When Ti(OiPr)4 adsorbed on TiN(111), with a full layer of NH in the places of the next N (coverage 0.68 per nm², intact) is calculated with r2SCAN+rVV10 (remark: an idealized termination), the shortest hydrogen bond (N-H···O, from the surface's H to the acceptor) is 2.14 Å and the largest change in Ti-O bond length on adsorption is 0.013 Å.